Formula  System  Theory  Remark  Initial-state In 1s core-level binding energy shift relative to the In average in the defect-free film [eV]  Initial-state ΔBE(In 1s) vs. the same atom without the defect [eV]
a-InGaZnO4 model prepared by cooling at 3 K/ps  In atom (bonded to 5 O; 3.21 Å from the defect) at interstitial H (charge +1; as a hydroxyl; nearest metals Zn at 2.6 Å, Ga at 2.6 Å, Zn at 2.7 Å, In at 2.8 Å and In at 3.2 Å)  DFT (r2SCAN)  not checked against measurements; a learned potential made the glass; includes a lasting rearrangement of the glass; without the cell's charged background, about 0.2 eV higher per unit of positive charge; with the core hole its sign may differ  0.28  -0.01